Formula & Space group & System & Functional & Remark & Result & lab value \\
\hline
In3Al3P4As2 & Cm & on the lattice of In3Ga3P4As2 & PBE & - & mean nearest-neighbour (NN) spacing 2.447 Å; mean bond length between the Al site and its 4 nearest neighbours 2.465 Å & - \\
FeCoNi & I4mm & -1% biaxial strain in the (100) plane & EAM (force field) & - & E$_{strained}$ − E$_{unstrained}$ 1.986 meV per atom; direction-averaged in-plane stress σ$_{ip}$ (positive for tension) -2.899 GPa & - \\
niobium(V) oxide (Nb$_{2}$O$_{5}$) & Pmmn & +2% uniaxial strain along [001], other dimensions held & HSE06@PBE & - & calculated energy band gap 4.31 eV & unstrained Nb2O5 (amorphous): band gap 3.4 eV \\
hexagonal titanium diboride & - & at 16 GPa & PW91 & - & calculated energy band gap 0.00 eV & TiB2 (P6/mmm) at ambient pressure: band gap 0 eV (a metal, no gap) \\
Li$_{2}$SrTa$_{2}$S$_{7}$ (lithium strontium tantalum sulfide) & I4/mmm & - & MACE-MPA-0 (machine-learned potential) & doubtful: it relaxed to a cell whose proportions differ from the given one's by over 8% & lowest zone-centre optic mode frequency (negative when imaginary) -95.38 1/cm & - \\
TaLi$_{2}$SbO$_{6}$ & R3 & at 12 GPa & PBE & without LO-TO splitting & top zone-centre optical mode 871 1/cm & - \\
Mg$_{3}$ZnO$_{4}$ (magnesium zinc oxide) & Cmmm & +1.2% biaxial strain in the (001) plane & PBE & - & V/N 9.9 A^3/atom & - \\
Pt & Im-3m & - & rSCAN & - & D(E) averaged from about 0.2 eV below to about 0.2 eV above E$_{F}$ 0.887 states/eV per atom; average Fermi velocity 7.445 10⁵ m/s & - \\